{"formula": "α-Al2O3(1-102) fluorinated with 8.2 nm⁻² terminal F and 8.2 nm⁻² bridging F", "case": "recoil ejection of AlF3 from the surface, 9.952 eV recoil along the outward surface normal applied to AlF3 as a unit, bridging ligands included, 3 Al-O and 4 F-Al surface bonds, Al 1.57 Å beneath the topmost atom, 1.22 nm² supercell, T = 0 K, single MD trajectory", "xc": "r2SCAN molecular dynamics", "remark": "may be off, as the trajectory didn't conserve energy well", "max. AlF3 restoring force [eV/Å]": 6.26, "vertical displacement of AlF3 at maximum force [angstrom]": 0.740, "off-normal angle of the AlF3 trajectory as it gets clear of the surface [deg]": 23, "E∥ of AlF3 as it clears the surface [eV]": 0.08, "kinetic energy of AlF3 in its center-of-mass frame as it clears the surface [eV]": 1.15, "kinetic energy of the substrate when the AlF3 group clears the surface [eV]": 1.97}